{"formula": "SrCaZr2O6", "sg": "Cmmm", "xc": "DFT-PBE", "effective mass of electrons [m0]": 0.55}
{"formula": "AlGaIn2N4", "sg": "P3m1, no. 156", "case": "P3m1 order with 40% unlike pairs", "xc": "MACE-MPA-0+D3(BJ) (machine-learned potential)", "cell volume per atom [Å3/atom]": 13.2}